Calculated properties

* triclinic Ag2F5 (space group P-1), Cd_Ag (site 3 of 4), 1-in-8 replacement: r2SCAN DOS within ~0.4 eV of EF 0.219 states/eV per atom
* tetragonal SrRu2BGe2 (space group P4/mmm), Ba_Sr, 1-in-4 replacement: HSE06 DOS within ~0.4 eV of EF 0.274 states/eV per atom
* Y4SiPTeSe (space group P2/m): LDA DOS within ~0.4 eV of EF 0.282 states/eV per atom
* Ta3MoN4 (space group P2/m), B substituting for N (next to 1 Mo and 5 Ta), 1 in 16: r2SCAN+SOC DOS within ~0.4 eV of EF 0.305 states/eV per atom
* tetragonal YCuSi (space group P4/nmm), In_Si, 1-in-8 replacement: r2SCAN+rVV10+SOC DOS within ~0.4 eV of EF 0.378 states/eV per atom
* orthorhombic TiCoSi (space group Pnma): r2SCAN+rVV10 DOS within ~0.4 eV of EF 0.712 states/eV per atom
* RuPdSi4 (space group R-3m): WC DOS within ~0.4 eV of EF 0.372 states/eV per atom
* hexagonal Ta5BGe3 (space group P63/mcm): r2SCAN+D3(BJ) DOS within ~0.4 eV of EF 0.395 states/eV per atom
* cubic NbC, Fe_Nb, 1-in-27 replacement: EV93 DOS within ~0.4 eV of EF 0.414 states/eV per atom, net spin magnetic moment per cell 0.029 Bohr magnetons, maximum spin magnetic moment on a single atom 0.002 Bohr magnetons
* tetragonal Au2AgIn2Sn (space group P-4m2), In_Ag⁰, cell size N_atoms = 24: PBEsol (remark: doubtful) DOS within ~0.4 eV of EF 0.328 states/eV per atom
* orthorhombic ScHfZr6 (space group Amm2), vanadium at the Hf position, 1-in-4 replacement: HSE06 DOS within ~0.4 eV of EF 0.626 states/eV per atom
* Heusler-type Mn3Si: LDA DOS within ~0.4 eV of EF 1.111 states/eV per atom, degree of spin polarisation around EF 47.20 %, maximum spin magnetic moment on a single atom 1.809 Bohr magnetons; vs experiment: ordered moment 0.2 μB (Heusler type, for Mn, Mn II site, approximate)